Simulation summary

Crystal & Functional & Remark & Adatom-surface atom exchange rate per path at 25 °C [s⁻¹] & Adatom-surface atom exchange rate per path at 100 °C [s⁻¹] & Adatom-surface atom exchange rate per path at 250 °C [s⁻¹] & Adatom-surface atom exchange rate per path at 400 °C [s⁻¹] \\
\hline
single Cu adatom on the Cu_0.75Sb_0.25 surface alloy on Cu(111) (alloyed in the top layer only) & transition-state theory on PBEsol with r2SCAN+rVV10's prefactor & not checked against measurements; the added element's arrangement is assumed; the prefactor is assumed, and may be tenfold off & 0.12 & 53 & 56000 & 2.7e+06 \\
a single Ru adatom on Mo(110) with Sn in a quarter of its top layer & transition-state theory on r2SCAN+rVV10 & not checked against measurements; the added element's arrangement is assumed; the prefactor is assumed, and may be tenfold off & 0.0056 & 4.2 & 8000 & 520000 \\
isolated Cu adatom on Ru(0001) with 25% Pb in the top layer & transition-state theory on PBEsol & not checked against measurements; the added element's arrangement is assumed; the prefactor is assumed, and may be tenfold off & 1.1e-07 & 0.0010 & 33 & 10000 \\